First-principles data

rev-vdW-DF2 run on conversion of adsorbed CH3C(O)O and adsorbed oxygen into adsorbed CH2C(O)O and adsorbed OH on Rh(111) finished: C-H distance in the transition state (breaking bond) = 1.84 Å, H-O distance in the transition state (forming bond) = 1.03 Å, magnitude of the transition state's imaginary frequency (rigid slab) = 205 cm-1, net Bader charge on the adsorbate in the transition state = -1.26 e, zero-point correction to the forward barrier = -0.11 eV
rev-vdW-DF2 run on reaction of adsorbed cyclo[C(CHCH3)CHCHCHCHCH] with adsorbed O to adsorbed cyclo[C(CHCH2)CHCHCHCHCH] and OH on Ru(10-11) finished: C-H distance in the transition state (breaking bond) = 1.43 Å, H-O distance in the transition state (forming bond) = 1.35 Å, magnitude of the transition state's imaginary frequency (rigid slab) = 1462 cm-1, net Bader charge on the adsorbate in the transition state = -1.24 e, zero-point correction to the forward barrier = -0.15 eV
rev-vdW-DF2 run on *CH2CHC → *CHCHC + *H over Co(0001) finished: C-H distance in the transition state (breaking bond) = 1.66 Å, magnitude of the transition state's imaginary frequency (rigid slab) = 805 cm-1, net Bader charge on the adsorbate in the transition state = -0.87 e, zero-point correction to the forward barrier = -0.14 eV
rev-vdW-DF2 run on decomposition of chemisorbed or physisorbed CH2CHCCH to surface-bound CHCHCCH and H on Co/Si-terminated CoSi2(110) finished: C-H distance in the transition state (breaking bond) = 1.64 Å, magnitude of the transition state's imaginary frequency (rigid slab) = 866 cm-1, net Bader charge on the adsorbate in the transition state = -1.77 e, zero-point correction to the forward barrier = -0.15 eV
rev-vdW-DF2 run on the reaction Ir(MeCp)(chd)* → Ir(cyclo[CH2CHCHCHCHCH])(MeCp)* + H* on Ir(111), chd: 1,3-cyclohexadiene finished: C-H distance in the transition state (breaking bond) = 1.60 Å, magnitude of the transition state's imaginary frequency (rigid slab) = 456 cm-1, net Bader charge on the adsorbate in the transition state = 0.56 e, zero-point correction to the forward barrier = -0.07 eV
rev-vdW-DF2 run on the reaction MoH2Cp2* + O* → MoH2(cyclo[CCHCHCHCH])(Cp)* + OH* on Mo(111) finished: C-H distance in the transition state (breaking bond) = 1.45 Å, H-O distance in the transition state (forming bond) = 1.25 Å, magnitude of the transition state's imaginary frequency (rigid slab) = 1411 cm-1, net Bader charge on the adsorbate in the transition state = -2.43 e, zero-point correction to the forward barrier = -0.17 eV
rev-vdW-DF2 run on dissociation of surface-bound cyclo[C(CHCH3)CHCHCHCH] into cyclo[C(CHCH3)CCHCHCH]* and H* on NiSi2(111) terminated by Si finished: C-H distance in the transition state (breaking bond) = 1.56 Å, magnitude of the transition state's imaginary frequency (rigid slab) = 1142 cm-1, net Bader charge on the adsorbate in the transition state = -1.57 e, zero-point correction to the forward barrier = -0.17 eV
rev-vdW-DF2 run on reaction Ni(iPr-amd)* → Ni(CH3CH(CH2)NC(CH3)NCH(CH3)CH3)* + H* on Al/Ni-terminated NiAl(110), iPr-amd: N,N'-diisopropylacetamidinate (remark: the barrier may be too low, as DFT didn't follow the whole path) finished: C-H distance in the transition state (breaking bond) = 1.58 Å, magnitude of the transition state's imaginary frequency (rigid slab) = 846 cm-1, net Bader charge on the adsorbate in the transition state = -0.94 e, zero-point correction to the forward barrier = -0.16 eV
rev-vdW-DF2 run on CH3CH(CH3)N(a) → CH3C(CH3)N(a) + H(a) on the Al-terminated (001) face of θ-CuAl2 finished: C-H distance in the transition state (breaking bond) = 1.85 Å, magnitude of the transition state's imaginary frequency (rigid slab) = 359 cm-1, net Bader charge on the adsorbate in the transition state = -1.70 e, zero-point correction to the forward barrier = -0.17 eV
rev-vdW-DF2 run on loss of one H atom from adsorbed CH3 to the surface, forming CH2* and H*, on Al-terminated RuAl(100) finished: C-H distance in the transition state (breaking bond) = 1.45 Å, magnitude of the transition state's imaginary frequency (rigid slab) = 1394 cm-1, net Bader charge on the adsorbate in the transition state = -1.24 e, zero-point correction to the forward barrier = -0.17 eV
rev-vdW-DF2 run on the reaction CHC(O)CH2O* → CHC(O)CHO* + H* on Cu(111) finished: C-H distance in the transition state (breaking bond) = 1.69 Å, magnitude of the transition state's imaginary frequency (rigid slab) = 764 cm-1, net Bader charge on the adsorbate in the transition state = -1.33 e, zero-point correction to the forward barrier = -0.20 eV
rev-vdW-DF2 run on *CH3CH2OH → *CH3CHOH + *H over Ni(111) finished: C-H distance in the transition state (breaking bond) = 1.60 Å, magnitude of the transition state's imaginary frequency (rigid slab) = 786 cm-1, net Bader charge on the adsorbate in the transition state = -0.01 e, zero-point correction to the forward barrier = -0.19 eV
rev-vdW-DF2 run on *CH3C(C)CH3 → *CH3C(C)CH2 + *H over W(110) finished: C-H distance in the transition state (breaking bond) = 1.44 Å, magnitude of the transition state's imaginary frequency (rigid slab) = 877 cm-1, net Bader charge on the adsorbate in the transition state = -1.16 e, zero-point correction to the forward barrier = -0.13 eV